First-principles data

Measurements on InP (F-43m) find a formation enthalpy of -88.7 kJ/mol (298 K).
Q: What does PET-MAD-S 1.6 (machine-learned potential) give for InP [P-6m2]?
A: The formation energy is 0.11 eV/atom.